[PBEsol] Au2 Bi2 Si1 (space group P2_1/m): bulk modulus K = 65 GPa
[PET-OMat-S (machine-learned potential)] P3 Sb1 Y4 (space group Cmmm): bulk modulus K = 75 GPa
[PBEsol] InAl5As4Sb2 (space group P3m1): bulk modulus K = 60 GPa
[PBEsol] C1 Ge1 Sn2 (space group P-4m2): bulk modulus K = 79 GPa
[PET-OMat-S (machine-learned potential)] Cr1 H5 K1 Rb1 (space group Pmmm) (remark: not the ground state): bulk modulus K = 19 GPa
[PBEsol] Br2 I1 Rb1 (space group R-3m): bulk modulus K = 10 GPa
[PET-OMAD-S (machine-learned potential)] Ge3 Pb4 Si1 (space group P3m1): bulk modulus K = 41 GPa
[PBEsol] Ag1 Sn3 (space group P4/mmm): bulk modulus K = 59 GPa
[PBEsol] HfNb2VC4 (space group P4/mmm): bulk modulus K = 297 GPa
[PBEsol] Mg1 Pb2 Se4 Sn1 (space group P2/m): bulk modulus K = 56 GPa
[AM05] Ir2 Si1 (space group Fm-3m): bulk modulus K = 281 GPa
[PET-MAD-S 1.6 (machine-learned potential)] Al2 Re3 Si4 (space group C2): bulk modulus K = 196 GPa